Simulation summary

Formula & Space group & Case & Method & Remark & Result \\
\hline
amorphous phase of In-Ga-Zn-O with 1:3:6 cation stoichiometry & - & Zn atom (bonded to 4 O; 3.81 Å from the defect) at an O vacancy holding two H (charge 0; as two H on metals; the missing O was bonded to 1 Ga and 3 Zn; nearest metals Zn at 2.0 Å, Zn at 2.1 Å, Ga at 2.6 Å, Zn at 2.8 Å and Zn at 3.3 Å) & r2SCAN meta-GGA & such values missed their lab check; a learned potential made the glass & ⁶⁷Zn quadrupolar coupling constant C_Q -31.2 MHz; η (EFG) 0.76 \\
zinc-blende-type Al$_{0.67}$Sc$_{0.33}$N alloyed with La at a cation fraction of 16.7% & - & stress-free, one quasi-random Al24Sc16La8N48 cell & r2SCAN+rVV10 & not checked against measurements & ΔE vs. wurtzite (B4) 121.3 meV per formula unit \\
cubic yttrium(III) oxide & - & Vac$_{O}$ center, charge +2, atom: O with 4 Y at 2.17 to 2.50 Å, 2.9 Å from the defect & PBEsol ΔSCF on r2SCAN geometries & such values missed their lab check & O 1s core-level shift relative to the perfect crystal 0.70 eV \\
wurtzite aluminium nitride & P6$_3$mc, No. 186 & Ca$_{Al}$ center, in its lowest form at each charge & r2SCAN meta-GGA & not checked against measurements & charge-state transition level (+/0) referenced to the VBM 0.08 eV; linear pressure coefficient of ε(+1/0) − E$_{VBM}$ -2 meV/GPa; pressure derivative of the (+1/0) level depth below the conduction-band minimum 44 meV/GPa \\